DFT results

Compound & System & Functional & Remark & Minimum eigenvalue of the total (electronic + ionic) dielectric tensor & Intermediate principal static dielectric constant & ε_static (largest eigenvalue) \\
\hline
rutile TiO2 with 1 Ge for Ti in 8 formula units & (101) film clamped to the lattice of SnO2, space group P1, the ideal rutile cell's axes, single domain at 0 K and fixed strain & PBEsol & the same calculation in r2SCAN+rVV10 missed its lab check; the cell is polar, so this may be a frozen ferroelectric's response; undoped rutile TiO2 comes out much too soft & 40.3 & 49.0 & 78.5 \\